First-principles data

transition-state theory on r2SCAN+rVV10 run on a-SiO2 slab with 4.1 surface OH per nm², reaction O-[C3H9Si]* + Hf(NO3)4 → O-Hf(NO3)3* + [C3H9Si]NO3 at a full inhibitor layer of (dimethylamino)trimethylsilane (bound by SiMe3(NMe2) + H* → SiC3H9* + C2H7N; 2.8 per nm²), 1.45 nm² cell, gas at 10 Pa (remark: not checked against measurements; one patch of a glass that a learned potential made; the slab has a lower form; with estimated vibrations) finished: Arrhenius activation energy referenced to the adsorbed state at 250 °C = 1.88 eV, log10 of the prefactor of the reaction from the adsorbed state in s⁻¹ at 250 °C = 11.5, log10 k_fwd (k_fwd in s⁻¹, adsorbed reactant) at 250 °C = -6.6, log10(k_rev/s⁻¹) at 250 °C = 5.1, log10 of the reactive sticking probability at 250 °C = -18.4
transition-state theory on rev-vdW-DF2//r2SCAN+rVV10 run on bare Ru(0001) slab, reaction Ru(EtCp)2 → C14H17Ru* + H* (by C-H scission; Ru(EtCp)2 = bis(ethylcyclopentadienyl)ruthenium) at a full inhibitor layer of C6H6 (bound by C6H6 → C6H6*; 2.5 per nm²), 1.57 nm² cell, gas at 10 Pa (remark: not checked against measurements; includes a rearrangement of the surface; the inhibitors move aside, over an unknown barrier; with estimated vibrations) finished: Arrhenius activation energy referenced to the adsorbed state at 250 °C = 1.48 eV, log10 k_fwd (k_fwd in s⁻¹, adsorbed reactant) at 250 °C = -1.4, log10(k_rev/s⁻¹) at 250 °C = 6.9, log10 of the reactive sticking probability at 250 °C = -14.0
transition-state theory on optB88-vdW//r2SCAN+rVV10 run on a-Si3N4 with an areal density of 4.3 per nm² for NH2 and 4.3 per nm² for NH, reaction Ru(tmm)(CO)3 → Ru(tmm)(CO)2* + CO (Ru(tmm)(CO)3 = tricarbonyl(trimethylenemethane)ruthenium) at a full inhibitor layer of butanal (bound by butanal → C4H8O*; 0.9 per nm²), 1.16 nm² cell, gas at 10 Pa (remark: not checked against measurements; an unconfirmed saddle; its edge-sharing tetrahedra may be unusually reactive; one patch of a glass that a learned potential made; the slab has a lower form; with estimated vibrations) finished: Arrhenius activation energy referenced to the adsorbed state at 250 °C = 1.59 eV, log10 k_fwd (k_fwd in s⁻¹, adsorbed reactant) at 250 °C = -1.8, log10(k_rev/s⁻¹) at 250 °C = 3.6, log10 of the reactive sticking probability at 250 °C = -11.7
transition-state theory on optB88-vdW//r2SCAN+rVV10 run on a-Al2O3 slab with 7.2 surface OH per nm², reaction [C6H6N]* + Mo(cht)(CO)3 → [C6H6N]Mo(cht)(CO)2* + CO (Mo(cht)(CO)3 = tricarbonyl(cycloheptatriene)molybdenum) at a full inhibitor layer of aniline (bound by aniline + OH* → C6H6N* + H2O; 4.5 per nm²), 1.11 nm² cell, gas at 10 Pa (remark: not checked against measurements; from a constrained structure, not a true saddle; one patch of a glass that a learned potential made; the slab has a lower form; with estimated vibrations) finished: Arrhenius activation energy referenced to the adsorbed state at 250 °C = 5.81 eV, log10 k_fwd (k_fwd in s⁻¹, adsorbed reactant) at 250 °C = -44.2, log10 of the reactive sticking probability at 250 °C = -56.1
transition-state theory on rev-vdW-DF2//r2SCAN+rVV10 run on a-HfO2 slab with 6.7 surface OH per nm², reaction O-H* + Hf(NMe2)4 → O-Hf(NMe2)3* + HNMe2 (Hf(NMe2)4 = tetrakis(dimethylamido)hafnium) at a full inhibitor layer of pivalic acid (bound by tBuCOOH + OH* → C5H9O2* + H2O; 3.3 per nm²), 1.19 nm² cell, gas at 10 Pa (remark: not checked against measurements; a surface atom is drawn up, over an unknown barrier; an unconfirmed saddle; one patch of a glass that a learned potential made; with estimated vibrations) finished: Arrhenius activation energy referenced to the adsorbed state at 250 °C = 2.48 eV, log10 k_fwd (k_fwd in s⁻¹, adsorbed reactant) at 250 °C = -14.0, log10(k_rev/s⁻¹) at 250 °C = 7.9, log10 of the reactive sticking probability at 250 °C = -28.9
transition-state theory on optB88-vdW//r2SCAN+rVV10 run on bare W(110) slab, reaction benzaldehyde → C7H5O* + H* (by C-H scission), 1.13 nm² cell, gas at 10 Pa (remark: r2SCAN+rVV10 missed its lab check on sticking probabilities; a lower path may exist) finished: Arrhenius activation energy referenced to the adsorbed state at 250 °C = 0.54 eV, log10 k_fwd (k_fwd in s⁻¹, adsorbed reactant) at 250 °C = 8.1, log10(k_rev/s⁻¹) at 250 °C = 4.0, log10 of the reactive sticking probability at 250 °C = 0.0